Calculated properties

Task: estimate the r²SCAN+rVV10 result for TcNaRbBr6 (space group P-31c).
Answer: main component V_zz of the EFG tensor at Br 33.9 ×10²¹ V/m², EFG asymmetry parameter η at the Br site 0.08, size of the Br NMR quadrupolar coupling C_Q 253 MHz and highest-frequency Br NQR line 127 MHz

Task: estimate the r²SCAN result for IrBaP (space group Cmce).
Answer: main component V_zz of the EFG tensor at Ba -3.30 ×10²¹ V/m², EFG asymmetry parameter η at the Ba site 0.69, size of the Ba NMR quadrupolar coupling C_Q 18.8 MHz, highest-frequency Ba NQR line 10.1 MHz, main component V_zz of the EFG tensor at P 6.56 ×10²¹ V/m² and EFG asymmetry parameter η at the P site 0.79